DFT results

r2SCAN predicts that the (100) face of Ta4C3N (Pm-3m, No. 221) has a r2SCAN molecular adsorption energy of NH3 of -1.08 eV. r2SCAN predicts that the (010) face of La5Bi4Se (Immm, No. 71) has a r2SCAN molecular adsorption energy of NH3 of -0.92 eV.